Task: estimate the DFT (r2SCAN) result for Au3PdIn in P3m1, No. 156.
Answer: DOS near EF (about ±0.4 eV) 0.328 states/eV per atom

Q: What does r2SCAN+D3(BJ) give for Ca2SnPbAsP in P4mm, No. 99 (superlattice, 1/1 stacking)?
A: The DOS near EF (about ±0.4 eV) is 0.219 states/eV per atom.

Q: What does DFT (r2SCAN) give for ordered Cr3Sn0.5Ge0.5 in P-6m2, No. 187 (superlattice, 1/1 stacking)?
A: The DOS near EF (about ±0.4 eV) is 1.031 states/eV per atom.

Q: What does DFT (r2SCAN) give for Y4PdPtAl2 in Pmm2, No. 25 (superlattice, 2/2 stacking)?
A: The DOS near EF (about ±0.4 eV) is 0.838 states/eV per atom.